Computed values

Formula  Symmetry  Case  Theory  Remark  Substitution energy [eV]
MgSn7O8  I4mm, no. 107  Sn-site Al (Al_Sn) (site 4 of 7), 1 out of 14  PET-OMAD-S+D3(BJ) (machine-learned potential)  -  -1.10
Hf4NiSi  I422, no. 97  Ni-site Pt (Pt_Ni), 1 out of 4  DFT (PBEsol)  -  -1.16
AgMnTiS4  Imma  Zr substituting for Ti, 1 in 4  TM  doubtful: it includes the strain energy of another functional's geometry  -0.61
Ga2AlN2P  P63mc, no. 186  P-site Sb (Sb_P), 1 out of 6  DFT (r2SCAN)  -  2.81
WC-type niobium mononitride  -  Nb-site Sn (Sn_Nb), 1 out of 18  r²SCAN+SOC  doubtful: it includes the strain energy of another functional's geometry  5.44
MgZn5Se4Te2  P31m, no. 157  Se-site Sb (Sb_Se) (site 1 of 2), 1 out of 12  r²SCAN+D4  -  2.90
Rb2MgMnF6  Fm-3m, no. 225  Mg-site Au (Au_Mg), 1 out of 4  mBEEF  doubtful: it includes the strain energy of another functional's geometry  8.66
Sc2SbBi  P63/mmc, no. 194  Sc-site Cd (Cd_Sc), 1 out of 16  DFT (PBEsol)  -  2.53
Sc3Rh2In4  P-6, no. 174  In-site Cd (Cd_In) (12-fold site), 1 out of 12  PET-OMat-S (machine-learned potential)  -  0.39
Mn2CoAl  F-43m, no. 216  Co-site Re (Re_Co), 1 out of 8  DFT (PBEsol)  doubtful  1.23
In3Ga5As8  Fmm2, no. 42  As-site Sn (Sn_As) (next to 4 Ga), 1 out of 16  r²SCAN+D3(BJ)-ATM+SOC  doubtful: it includes the strain energy of another functional's geometry  1.59
V3Al2C  P4132, no. 213  Al-site Cd (Cd_Al), 1 out of 8  MS-PBEl  -  1.14
La4InTe3  I4/mmm, no. 139  In-site Ga (Ga_In), 1 out of 4  PET-MAD-S 1.6 (machine-learned potential)  -  -0.42
Si2C  I41/amd  N substituting for C, 1 in 10  r²SCAN+D3(BJ)-ATM  -  0.28
MoRuCoAl9  R3, no. 146  Co-site Ni (Ni_Co), 1 out of 4  DFT (r2SCAN)  doubtful: the cells may differ in a second way, such as a distortion that only some of them made, so their differences needn't come from the stated change  -0.63
MgCo2B2  I4/mmm, no. 139  Mg-site In (In_Mg), 1 out of 5  DFT (PBEsol)  -  1.09
Sc5SbTe4  I4/m, no. 87  Te-site Br (Br_Te), 1 out of 12  hybrid DFT (HSE06)  -  0.89
La2PtNi3As4  C222, no. 21  Ni-site Co (Co_Ni) (5-fold site), 1 out of 9  DFT (PBEsol)  -  0.07
VPt3S8  P-3m1  Rh substituting for Pt (site 1 of 2), 1 in 9  r²SCAN+D3(BJ)  -  -0.03
Y2Ge  P31m, no. 157  Ge-site As (As_Ge) (site 2 of 2), 1 out of 9  r²SCAN+SOC  doubtful: it includes the strain energy of another functional's geometry  -0.99
HfTi5AlC3  R3m, no. 160  Hf-site Zr (Zr_Hf), 1 out of 4  rev-vdW-DF2  doubtful: it includes the strain energy of another functional's geometry  0.03
In3GaP4  R3m, no. 160  P-site Si (Si_P) (site 4 of 8), 1 out of 24  DFT (LDA)  doubtful: it includes the strain energy of another functional's geometry  1.70
CrB-type nickel monoboride  -  B-site Se (Se_B), 1 out of 12  DFT (PBEsol)  -  4.37
Hf3Te2  I4/mmm, no. 139  Hf-site Sn (Sn_Hf) (10-fold site), 1 out of 15  rVV10  -  1.03
MgSc2Si2  P4/mbm, no. 127  Sc-site Mn (Mn_Sc), 1 out of 12  hybrid DFT (HSE06)  -  2.07
Mo3B2  P4/mbm, no. 127  Mo-site Zn (Zn_Mo) (6-fold site), 1 out of 18  PET-OMat-S (machine-learned potential)  -  2.09
triclinic copper(II) tungstate  P-1, no. 2  W-site Y (Y_W), 1 out of 4  DFT (PBEsol)  not the ground state; doubtful  1.07
SrGe2O5  C2/c, no. 15  Ge-site In (In_Ge) (6-fold site), 1 out of 8  SevenNet-0 (machine-learned potential)  -  1.25
kesterite-type Ag2ZnGeSe4  -  Se-site As (As_Se), 1 out of 16  DFT (PBEsol)  -  1.27
RaBiO2I  C2/c, no. 15  O-site S (S_O), 1 out of 12  optB86b-vdW  doubtful: it includes the strain energy of another functional's geometry  2.68
Sc2InAlC  P4/mmm, no. 123  In-site Ga (Ga_In), 1 out of 6  hybrid DFT (HSE06)  -  -0.23
Ga8Se3S5  P1  As substituting for Se (site 1 of 3), 1 in 6  PBEsol+D3(BJ)  doubtful: it includes the strain energy of another functional's geometry  1.71